Simulation summary

We ran DFT-r2SCAN on Al2Au2STeSe2 (#5) (remark: without LO-TO splitting) and found that its maximum zone-center phonon frequency (no LO-TO splitting) is 398 1/cm.
We ran DFT-PBEsol on FrFeF6 (R-3m) (on the lattice of FrRuF6) (remark: without LO-TO splitting) and found that its maximum zone-center phonon frequency (no LO-TO splitting) is 663 1/cm.
When Au4Tl2KRbTe4 (#12) is calculated with DFT-PBEsol (remark: without LO-TO splitting), the maximum zone-center phonon frequency (no LO-TO splitting) is 154 1/cm.
We ran DFT-HSE06 on fluorite-type nickel disilicide (+2% biaxial strain in (001), no Poisson relaxation) (remark: without LO-TO splitting) and found that its maximum zone-center phonon frequency (no LO-TO splitting) is 324 1/cm.